Compound  System  Functional  Remark  Result
amorphous In-Ga oxide (In:Ga = 2:1)  O atom (bonded to 4 Ga at 1.90 to 2.15 Å), defect-free, quenched sample 4  HSE06 on r2SCAN geometries  such values missed their lab check; a learned potential made the glass  ¹⁷O quadrupolar coupling constant C_Q 1.59 MHz
clean α-Al₂O₃(0001) slab  C atom (bonded to O and S, and to O of the surface) of intact adsorbed COS, adsorbate coverage of 0.73 per nm²  PBEsol ΔSCF on r2SCAN+rVV10 geometries  not checked against measurements; less sure, as electrons probably drifted into a level that the hole pulls down  C 1s binding energy shift relative to C bonded to O and S in gas-phase COS -0.90 eV